Calculated properties

| Compound | System | Theory | Remark | Result |
|---|---|---|---|---|
| near-interface Si dangling bond with three C back-bonds at SiO2/4H-SiC(1-100) | 0.3 Å into the 4H-SiC from interface 1 | r2SCAN | one site in one model; shallow levels aren't counted | stable charge with the Fermi level at the VBM of 4H-SiC 1 e; stable charge with the Fermi level at the CBM of 4H-SiC -1 e |
| amorphous In-Ga-Zn oxide (In:Ga:Zn = 2:1:1) | In atom (bonded to 5 O at 2.07 to 2.19 Å), defect-free, quenched sample 5 | r2SCAN | such values missed their lab check, which had only other elements; a learned potential made the glass; the sign means little, as η is near 1 | quadrupole coupling C_Q of ¹¹⁵In -205 MHz; field-gradient asymmetry η 0.96 |